Simulation summary

We ran r²SCAN+rVV10 on PbB2O3F2 in P63cm and found that its elastic shear modulus is 65 GPa and its Young modulus is 156 GPa.
When MnBe4Al in F-43m is calculated with r2SCAN, the elastic shear modulus is 129 GPa and the Young modulus is 287 GPa.
We ran r2SCAN on V4AlGeC2 in P-6m2 and found that its elastic shear modulus is 129 GPa and its Young modulus is 315 GPa.
We ran r²SCAN+U on FeOs2O6 in C2/m and found that its elastic shear modulus is 122 GPa and its Young modulus is 310 GPa.